Simulation summary

harmonic transition-state theory on optB88-vdW//rev-vdW-DF2 gives *SiHCl → *SiCl + *H on CoSi2(111) (Si-terminated) (remark: the same calculation in rev-vdW-DF2 missed its lab check on barriers) a log10(k_1/s⁻¹), forward step, T = 200 °C of 3.9, a log10(k_1/s⁻¹), forward step, T = 300 °C of 5.5, a log10(k_1/s⁻¹), forward step, T = 400 °C of 6.7 and a log10 of the reverse rate constant in s⁻¹ at 300 °C, per site at unit coverages of 6.0.
r²SCAN + Boltzmann transport gives C54 titanium disilicide [Fddd] (lattice parameters ordered a < b < c) (remark: this method missed its lab check) a ρ_ph along the a axis at 295 K of 10.2 μΩ-cm, an electrical resistivity due to phonon scattering at 295 K, current along b of 11.3 μΩ-cm, an electron-phonon resistivity at 295 K along [001] of 11.6 μΩ-cm and a phonon-limited electrical resistivity at 295 K, averaged over directions of 11.0 μΩ-cm.
DFT (r2SCAN) gives a Ga atom (bonded to 4 O at 1.82 to 1.94 Å) in amorphous In-Ga-Zn-O (In:Ga:Zn = 1:2:1) (defect-free, melt-quenched sample 4) (remark: such values missed their lab check; a learned potential made the glass) a nuclear quadrupole coupling constant C_Q of ⁷¹Ga of 17.7 MHz and a quadrupole asymmetry parameter η of 0.37.
optB88-vdW//r²SCAN+rVV10 gives the reaction HfCl4 → HfCl3* + Cl* at a full inhibitor layer of ethanol (bound by EtOH + OH* → C2H5O* + H2O; 5.9 per nm²), less one molecule per cell, on amorphous HfO2 surface with an OH density of 6.7 nm⁻² (1.19 nm² periodic slab model) (remark: not checked against measurements; one patch of a glass that a learned potential made; the top may be a constrained point on the way into the layer) a transition-state level, with the zero of energy at the separated reactants of -0.75 eV and a ΔE‡ shift of the TS level by the inhibitor (inhibited − uninhibited, best site on each) of 1.25 eV.
r²SCAN+rVV10//rev-vdW-DF2 predicts that CHCH2CH2C adsorbed on Ir(211) (remark: the same calculation in rev-vdW-DF2 missed its lab check) has an E_f (vs. CH4(g), H2(g)) of 2.47 eV.
B2GP-PLYP-D3(BJ)//ωB97X-D3(BJ) predicts that the gas-phase dissociative electron attachment e⁻ + EtCOOH → C2H5⁻ + HOCO (parent molecule: propionic acid) (remark: not checked against measurements) has a minimum energy thermochemically required for the reaction at 0 K of 4.26 eV.
HSE06 on r²SCAN+rVV10 geometries gives wurtzite-structure AlN with 16.7% of its cation sites occupied by Nd (σ = 0, Al40Nd8N48 SQS (one configuration), homogeneous P reversal, wurtzite → h-BN-like → inverted wurtzite) (remark: 4f levels left out) a computed E_g (at the transition state) of 3.02 eV.
transition-state theory on r²SCAN+rVV10 predicts that the reaction SiH2(g) + CH3* → CH2(SiH3)* (insertion in a surface bond) at a surface Si atom at a step's edge on otherwise H-covered 4H-SiC(000-1) with bilayer steps (a neighbouring Si bears H, 2.62 nm² cell) (remark: not checked against measurements; a structure isn't fully relaxed) has a log10 of the reaction rate per free site in s⁻¹ from the gas at 1 Torr and 1100 °C of 1.1, a log10 of the reaction rate per free site in s⁻¹ from the gas at 1 Torr and 1350 °C of 1.5 and a log10 of the reaction rate per free site in s⁻¹ from the gas at 1 Torr and 1600 °C of 1.7.
transition-state theory on rev-vdW-DF2//r²SCAN+rVV10 (no better than guessing on published processes) gives the initial uptake of bis(cyclopentadienyl)dihydridomolybdenum with no inhibitor on clean (111) surface of platinum in comparison with amorphous SiO2 bearing 4.1 OH per square nanometer (precursor pressure of 10 Pa) (remark: this method missed its lab check on sticking probabilities; first steps on ideal surfaces, not a film's selectivity; one patch of a glass that a learned potential made; the limits are for a further step that takes 1 s or no time; the slab has a lower form; this approach missed its lab check on selectivity; uptake on Pt(111) may be too high; uptake on SiO2 may be too high) a lower bound on the base-10 logarithm of the uptake rate on Pt(111) relative to SiO2 at 150 °C of 4.5, a lower bound on the base-10 logarithm of the uptake rate on Pt(111) relative to SiO2 at 250 °C of 4.5, an upper estimate of log10 of the uptake rate on Pt(111) relative to SiO2 at 150 °C of 7.5 and an upper estimate of log10 of the uptake rate on Pt(111) relative to SiO2 at 250 °C of 6.9.
transition-state theory on HSE06-D3(BJ)//r²SCAN+rVV10 with a CCSD(T) cluster correction gives the reaction Si-H* + SiH4 → Si-SiH3* + H2 (ligand exchange on a hydrogen-ended surface) on dimerized silicon (100)-(2×1) with one Si–H bond per dimer atom (computational cell spanning 1.18 nm^2) (remark: not checked against measurements) a log10 of the reaction rate per free site (s⁻¹) from the gas phase at 1 Torr and 100 °C of -32.6, a log10 of the reaction rate per free site (s⁻¹) from the gas phase at 1 Torr and 200 °C of -25.0, a log10 of the reaction rate per free site (s⁻¹) from the gas phase at 1 Torr and 300 °C of -20.0, a log10 of the reaction rate per free site (s⁻¹) from the gas phase at 1 Torr and 400 °C of -16.5, a common logarithm of the rate coefficient in s⁻¹ for reaction from the adsorbed state at T = 100 °C of -26.8 and a common logarithm of the rate coefficient in s⁻¹ for reaction from the adsorbed state at T = 200 °C of -18.6.
rev-vdW-DF2//r²SCAN+rVV10 predicts that the etch step *Al + *OH + HBr(g) → *Al-Br + H2O(g) (HBr turning OH into H2O) on hydroxylated α-Al2O3(1-102), with 4.1 terminal OH and 4.1 bridging OH per nm² (1.22 nm² cell) (remark: not checked against measurements) has a ΔE_rxn (separated reactants → separated products) of -0.01 eV, an E_rxn at the best site found, isolated reactants to isolated products of -0.32 eV and a ΔE from separated reactants to adsorbed products, prior to desorption of -1.40 eV.
ωB97M-V//ωB97X-D3(BJ) predicts that OH elimination from gaseous Mo(OH)4⁺ yielding Mo(OH)3⁺ (remark: not checked against measurements; a ground state's spin is unsure) has a dissociation energy at 0 K of 3.97 eV.
DFT (r2SCAN) gives a free-standing 0.44 nm diameter [100] nanowire of W [Im-3m] (3 atoms per repeat) (remark: this method missed its lab check on elements' work functions; magnetic here, unlike the bulk, perhaps spuriously) an electron work function of 3.99 eV.
detailed balance with unit sticking on r²SCAN+rVV10//rev-vdW-DF2 predicts that CH3CHNCH3* on the Si-terminated RhSi(011) surface (MnP structure type, axes b < a < c) (remark: the same calculation in rev-vdW-DF2 missed its lab check on binding energies) has a log10(k_d/s⁻¹) for desorption at 200 °C of -0.9, a log10(k_d/s⁻¹) for desorption at 300 °C of 2.2 and a log10(k_d/s⁻¹) for desorption at 400 °C of 4.3.
PBE0-D3(BJ)/SMD//B3LYP-D4 predicts that Si–N bond cleavage by aqueous OH⁻ in the silicon nitride cluster model Si(NH2)3-NHSi(NH2)3 (3 added explicit waters, c(etchant) = 1 mol/L, along the associative path) (remark: this method missed its lab check; ωB97M-V's Si-N barriers are far below those from measured etch rates) has an effective activation Gibbs energy at 25 °C (maximum rise above the lowest preceding minimum, reactants included) of 71.7 kJ/mol and a log₁₀(k_TST/s⁻¹) per bond (25 °C, [etchant] = 1 M) of 0.2.
DD-RSH-CAM predicts that the Y(C) defect in cubic diamond (carbon) (remark: a charge may not be stable; this method missed its lab check) has a most positive thermodynamically stable charge state of 2 e.